Simulation summary

## PtSi (Pnma), oxygen atoms inserted at random interstitial positions, 12.0 defects per 100 lattice sites
DFT (PBEsol) results
remark: the perfect host distorts too; the lattice partly rebuilt itself on relaxing; a cell changed shape, which a film might not allow; not fully relaxed
typical O–O NN distance: 3.63 angstrom
typical separation of O from its nearest Pt neighbour: 2.32 angstrom
typical separation of O from its nearest Si neighbour: 1.68 angstrom
typical Pt–Pt NN distance: 2.79 angstrom
typical separation of Pt from its nearest Si neighbour: 2.37 angstrom
typical Si–Si NN distance: 2.81 angstrom

## β-Si3N4(0001) surface with 6.0 NH2/nm² and 6.0 NH/nm², reaction N-SiH2Cl* + N2H4 → N-SiH2(NHNH2)* + HCl (co-reactant's ligand exchange; following N-H* + SiH2Cl2 → N-SiH2Cl* + HCl; the grafted Si is bonded to one NH of the surface), A = 1.50 nm² per surface cell
r2SCAN+rVV10 results
remark: this method missed its lab check on barriers
activation energy from the adsorbed state: 0.48 eV
transition state energy with respect to the isolated reactants: 0.01 eV

## an isolated pair of neutral In and Cs atoms, lowest electronic state found, classical scattering by the repulsive part of the potential, In striking Cs at rest, by laboratory energy
scalar-relativistic r2SCAN results
remark: not checked against measurements
nuclear contribution to the stopping cross section at 186 eV: 549 eV Å²
nuclear contribution to the stopping cross section at 559 eV: 1040 eV Å²
nuclear contribution to the stopping cross section at 1864 eV: 1960 eV Å²
nuclear contribution to the stopping cross section at 5592 eV: 3130 eV Å²

## bare GaN (10-10) substrate, C atom (in C6H18HfN3; bonded to 3 H and N; one of 6 alike) of the adsorbed product of the step Hf(NMe2)4 → Hf(NMe2)3* + NMe2*, adsorption density 1.01 nm⁻²
r2SCAN+rVV10 results
remark: the product may have lower forms
shortest C–H bond length: 1.09 angstrom
longest C–H bond length: 1.10 angstrom
internuclear distance of the carbon-nitrogen bond: 1.44 angstrom
height relative to the topmost heavy atom of the surface before adsorption: 4.9 angstrom

## non-crystalline In–Ga–Zn oxide with [In]:[Ga]:[Zn] = 5:1:6, In atom (bonded to 5 O and 1 H; to 6 O without the defect; 1.84 Å from the defect) at an O vacancy holding one H (charge -1; as H on metal; the missing O was bonded to 1 In and 3 Zn; nearest metals Zn at 1.6 Å, Zn at 1.8 Å, In at 2.0 Å, Zn at 2.2 Å and Zn at 3.1 Å)
r2SCAN meta-GGA results
remark: such values missed their lab check, which had only other elements; a learned potential made the glass; it may ionize in a larger cell; metals trap two of the electrons, and in HSE06 such forms are almost never as stable as charge +1
¹¹⁵In NQCC (C_Q): 115 MHz
quadrupolar asymmetry parameter η_Q: 0.63

## NiLuP (P63/mmc), cell and coordinates from the r²SCAN meta-GGA
HSE06 + Boltzmann transport with a constant relaxation time results
remark: the same calculation in r2SCAN missed its lab check on Hall coefficients for a constant mean free path
low-field Hall coefficient R_0 for H ∥ a at T = 295 K: -1.24 ×10⁻¹⁰ m³/C
ordinary Hall resistivity per unit field ρ_H/B at 295 K for weak B along c (negative for electron-like conduction): 11.3 ×10⁻¹⁰ m³/C
orientation-averaged normal Hall coefficient at 295 K (low field, negative for n-type conduction): 2.95 ×10⁻¹⁰ m³/C

## gaseous InH2Et, name: ethyldihydridoindium
binary-encounter-Bethe (BEB) theory on Hartree-Fock orbitals with an ωB97M-V threshold results
remark: not checked against measurements
k_iz (Maxwellian, T_e = 2 eV): 3.3e-16 m³/s
k_iz (Maxwellian, T_e = 3 eV): 2.5e-15 m³/s
k_iz (Maxwellian, T_e = 5 eV): 1.5e-14 m³/s
k_iz (Maxwellian, T_e = 10 eV): 7.6e-14 m³/s

## a Ga vacancy with added H near the interface of amorphous SiO2 on amorphous InGaZnO4, 2.6 Å into the amorphous InGaZnO4 from interface 1
HSE06 hybrid DFT results
remark: one site in one model
total spin moment in charge state +1: 1 μ_B
closest-neighbor bond length of the H atom, to O, charge state +1: 0.975 angstrom
partial charge of the hydrogen atom from intrinsic atomic orbitals, charge state +1: 0.39 e
maximum on-site spin moment from Hirshfeld partitioning, on O, charge state +1: 0.51 μ_B

## unsupported 2-cation-layer (111) slab cleaved from ferroelectric o-Hf0.5Zr0.5O2 (Pca21), P ∥ c, alt. Hf/Zr planes, F⁻ ads. on (+) face, O swapped for F on (−) face, 1 each per 45 Å²
r2SCAN+rVV10 results
remark: not checked against measurements
effective coordination number (ECoN) of cation layer 1 from the positive polar face: 5.7
effective coordination number (ECoN) of cation layer 2 from the positive polar face: 5.8

## HfF3-OSi(OH)3 + OH⁻ reaction in water (Hf–O bond breaking, Hf silicate cluster model), 3 additional explicit water molecules, 1 M etchant, hydrolysis
PBE0-D3(BJ)/SMD//B3LYP-D4 results
remark: this method missed its lab check; the change with temperature is unreliable; rough, as its top isn't a saddle; the metal has fewer neighbors than in many solids, so may react far more easily than its film; the metal may hold too few waters; ωB97M-V's barriers on metals are below measured ones; forms with a further bridge, which can be much lower, were left out
log10 of the Eyring rate constant per bond (s⁻¹) at 80 °C and 1 M etchant: 5.8

## Ruddlesden-Popper Sr2HfO4, (001) film at -2% biaxial strain, space group Pbca, the ideal Ruddlesden-Popper cell's axes a ≤ b, single domain at 0 K and fixed strain
DFT-LDA results
remark: not checked against measurements
out-of-plane dielectric constant between fields of ±1 MV/cm: 13.8
out-of-plane polarization change ΔP_⊥ under an applied field of 1 MV/cm: 1.14 μC/cm²
out-of-plane energy storage density at 1 MV/cm: 0.57 J/cm³

## gas-phase reaction CH3NC(CH3)NCH2 → CH3C(N)NCH2 + CH3
r2SCAN-D4//PBE0-D3(BJ) results
remark: not checked against measurements
298 K enthalpy of reaction: 285.7 kJ mol⁻¹